First-principles data

Calculations on Hg₂PO₃F (Cm) with vdW-DF3-opt2 yield a density of 6.60 g/cm³ and an energy above competing phases of 60 meV/atom.
Calculations on KGaAsH (P3m1) with DFT-r2SCAN yield a density of 3.62 g/cm³, an energy above competing phases of -37 meV/atom and a cohesive energy of 2.73 eV/atom.
With r2SCAN+rVV10, we obtain for alpha-GaGeTe a density of 5.40 g/cm³ and a cohesive energy of 3.48 eV/atom. Experiment gives GaGeTe (R-3m) a density of 5.46 g/cm³ (rhombohedral, calculated from lattice parameters, X-ray).
Calculations on LiLaS2 (P3m1) with r2SCAN+rVV10 yield a density of 3.46 g/cm³, an energy above competing phases of 87 meV/atom and a cohesive energy of 5.07 eV/atom.
With r2SCAN+rVV10, we obtain for Ti₂O₃F₂·4H₂O (C2/m) a density of 2.65 g/cm³ and a cohesive energy of 4.58 eV/atom.
With DFT-r2SCAN, we obtain for BaPbSi2O6 (Cmcm) a density of 5.26 g/cm³, an energy above competing phases of -18 meV/atom and a cohesive energy of 5.95 eV/atom.
With r2SCAN+D4, we obtain for beta-HfNCl a density of 7.35 g/cm³ and an energy above competing phases of -158 meV/atom.
Calculations on scheelite-type YVO₄ (I4₁/a) with DFT-r2SCAN yield a density of 4.78 g/cm³, an energy above competing phases of 23 meV/atom and a cohesive energy of 6.63 eV/atom. Measurements on YVO4 (zircon, I41/amd) find a density of 4.25 g/cm³ (calculated from X-ray cell).
With DFT-r2SCAN, we obtain for Ir₄CdB₃ (Pmmm) a density of 15.65 g/cm³, an energy above competing phases of -4 meV/atom, a cohesive energy of 6.28 eV/atom and a states at Fermi level of 0.27 per eV per atom.
With r2SCAN+rVV10, we obtain for Na₂BaMgBi₂ (Pmc2₁) a density of 5.43 g/cm³, an energy above competing phases of 31 meV/atom and a cohesive energy of 2.61 eV/atom.
Calculations on K2In2Al3F13 (C2/m) with r2SCAN+rVV10 yield a density of 3.81 g/cm³, an energy above competing phases of 40 meV/atom and a cohesive energy of 4.83 eV/atom.
Calculations on Ba₂PdH₆ (I4/mmm) with DFT-r2SCAN yield a density of 4.82 g/cm³, an energy above competing phases of 74 meV/atom and a cohesive energy of 2.97 eV/atom.
Calculations on ZrSn₂F₈ (C2) with rev-vdW-DF2 yield a density of 4.29 g/cm³ and an energy above competing phases of 15 meV/atom.
With DFT-r2SCAN, we obtain for SrCaNi₂P₂ (P6₃/mmc) a density of 4.53 g/cm³, an energy above competing phases of 30 meV/atom, a cohesive energy of 4.31 eV/atom and a states at Fermi level of 0.52 per eV per atom.
With DFT-r2SCAN, we obtain for Bi₄MgNb₂O₁₂ (I4/mmm) a density of 8.34 g/cm³ and a cohesive energy of 5.03 eV/atom.
Calculations on pyrite-type RuTe₂ with r2SCAN+rVV10 yield a density of 8.96 g/cm³, an energy above competing phases of -411 meV/atom and a cohesive energy of 4.31 eV/atom. As measured, RuTe2 (Pa-3) has a density of 9.066 g/cm³ (pyrite).
With DFT-r2SCAN, we obtain for LiBeGe₂P (P3m1) a density of 3.92 g/cm³, an energy above competing phases of 138 meV/atom and a cohesive energy of 3.57 eV/atom.
Calculations on Mo₂NH (R3̄m) with DFT-PBEsol yield a density of 9.43 g/cm³ and a states at Fermi level of 0.43 per eV per atom.
With r2SCAN+rVV10, we obtain for K2NiP (Amm2) a density of 2.78 g/cm³, an energy above competing phases of 61 meV/atom and a cohesive energy of 2.91 eV/atom.
With DFT-r2SCAN, we obtain for TiTcH (P4/mmm) a density of 7.45 g/cm³, an energy above competing phases of 135 meV/atom, a cohesive energy of 4.77 eV/atom and a states at Fermi level of 0.33 per eV per atom.
Calculations on Li2PdH2 (I4/mmm) with vdW-DF-cx yield a density of 4.15 g/cm³, an energy above competing phases of -17 meV/atom and a states at Fermi level of 0.08 per eV per atom.
Calculations on LuYC₂Br₂ (Cm) with r2SCAN+rVV10 yield a density of 5.98 g/cm³, an energy above competing phases of 34 meV/atom, a cohesive energy of 5.82 eV/atom and a states at Fermi level of 0.23 per eV per atom.
With DFT-r2SCAN, we obtain for LaAsO4 (I41/a) a density of 5.77 g/cm³, an energy above competing phases of 8 meV/atom and a cohesive energy of 5.63 eV/atom.
With DFT-r2SCAN, we obtain for CaPb₂F₆ (P6̄2m) a density of 7.38 g/cm³, an energy above competing phases of 23 meV/atom and a cohesive energy of 4.54 eV/atom.
Calculations on W₂CrNiB₃ (Cmcm) with r2SCAN+rVV10 yield a density of 12.54 g/cm³, an energy above competing phases of 46 meV/atom, a cohesive energy of 6.75 eV/atom and a states at Fermi level of 0.40 per eV per atom.
Calculations on RbKPtTe2 (Imm2) with r2SCAN+rVV10 yield a density of 5.75 g/cm³, an energy above competing phases of 4 meV/atom and a cohesive energy of 3.49 eV/atom.
With DFT-PBE, we obtain for Li₂BeB (P3̄m1) a density of 1.05 g/cm³, an energy above competing phases of 192 meV/atom, a cohesive energy of 3.20 eV/atom and a states at Fermi level of 0.25 per eV per atom.
With r2SCAN+rVV10, we obtain for Na₅PS₄Cl₂ (Amm2) a density of 2.04 g/cm³, an energy above competing phases of 51 meV/atom and a cohesive energy of 3.38 eV/atom.
Calculations on Hg₂SnF₆ (I4/mmm) with DFT-r2SCAN yield a density of 7.88 g/cm³ and a cohesive energy of 2.90 eV/atom.
Calculations on LiBiSb₂ (Cmmm) with r2SCAN+rVV10 yield a density of 7.23 g/cm³, a cohesive energy of 2.62 eV/atom and a states at Fermi level of 0.406 per eV per atom.
Calculations on AcGaO₃ (I4/mcm) with DFT-r2SCAN yield a density of 9.30 g/cm³ and a cohesive energy of 5.94 eV/atom.
Calculations on HgZnCl4 (I-4) with r2SCAN+rVV10 yield a density of 4.30 g/cm³, an energy above competing phases of 44 meV/atom and a cohesive energy of 2.37 eV/atom.